Crystal, Space group, Case, Theory, Remark, Result
wurtzite AlN, P63mc, "Ca on Al's site next to Zn on Al's site, charge 0, spin 1, about C1 symmetry, nucleus: Al with 4 N at 1.86 to 1.90 Å, 1.9 Å from the atom with the most spin, the lower in isotropic coupling's size of 2 such", DD-PBE0 on HSE06 geometries, -, e²qQ/h of ²⁷Al 6.25 MHz; net unpaired spin inside the atomic Voronoi polyhedron -0.004 electrons
alpha-Al2O3, -, "Ir_i center, charge 0, spin 1/2, about C1 symmetry, nucleus: Al with 5 O at 1.80 to 2.02 Å, 2.4 Å from the atom with the most spin", DD-PBE0 on HSE06 geometries, "this charge is never the stable one; the sign means little, as η is near 1", e²qQ/h of ²⁷Al 7.00 MHz